DFT results

## ScAu2Al (space group P63/mmc)
DFT-r2SCAN results
states at the Fermi level: 0.50 per eV per atom

## ordered Hf0.5Ti0.5Cr2 (space group F-43m)
DFT-r2SCAN results
states at the Fermi level: 0.49 per eV per atom

## Sc3Ag3Au2 (space group P-62m)
DFT-r2SCAN results
states at the Fermi level: 0.54 per eV per atom

## SrAgMnCl6 (space group P-31c)
r2SCAN+U+rVV10 results
states at the Fermi level: 0.22 per eV per atom

## Sc11Rh4In9 (space group Cmmm)
DFT-r2SCAN results
states at the Fermi level: 0.44 per eV per atom

## Ca2Au2Hg3 (space group Cmmm)
DFT-r2SCAN results
states at the Fermi level: 0.35 per eV per atom

## TmAu2 (space group I4/mmm)
DFT-r2SCAN results
states at the Fermi level: 0.32 per eV per atom

## TiTcBe4 (space group F-43m)
DFT-r2SCAN results
states at the Fermi level: 0.61 per eV per atom